Q: What does PBEsol on HSE06 geometries give for Cl on C's site next to Mg on Si's site in 4H-SiC (P63mc) (4H polytype, charge 0, spin 1/2, on the hexagonal site of C and the quasi-cubic site of Si, about C1 symmetry, nucleus: Cl with 3 Si at 2.21 to 2.47 Å and 1 Mg at 2.32 Å, part of the defect, 2.47 Å from the atom with the most spin) (remark: the isotropic part lacks core polarization; in a test radical the isotropic part was over 25% off the all-electron value)?
A: The isotropic hyperfine parameter A_iso of chlorine-35 is 56.2 MHz and the axial part b of the chlorine-35 hyperfine interaction (where A∥ = a + 2b) is 1.53 MHz.

Q: What does DD-PBE0 on HSE06 geometries give for the Cl_O-Li_Ga complex in β-Ga2O3 (charge +1, spin 1, on the Ga site with 4 O at a mean 1.84 Å and the O site with 3 Ga at a mean 1.91 Å, about Cs symmetry, nucleus: Cl with 1 Li at 2.24 Å and 2 Ga at 2.35 Å, part of the defect, 3.01 Å from the atom with the most spin) (remark: the isotropic part lacks core polarization)?
A: The isotropic hyperfine parameter A_iso of chlorine-35 is 1.70 MHz and the axial part b of the chlorine-35 hyperfine interaction (where A∥ = a + 2b) is 1.75 MHz.

Task: estimate the DD-PBE0 on HSE06 geometries result for Cl on O's site next to Si on Al's site in α-Al2O3 (R-3c) (charge -1, spin 1/2, about C1 symmetry, nucleus: Cl with 3 Al at 2.13 to 2.22 Å, part of the defect, 2.71 Å from the atom with the most spin) (remark: the isotropic part lacks core polarization).
Answer: isotropic hyperfine parameter A_iso of chlorine-35 45.5 MHz and axial part b of the chlorine-35 hyperfine interaction (where A∥ = a + 2b) 4.54 MHz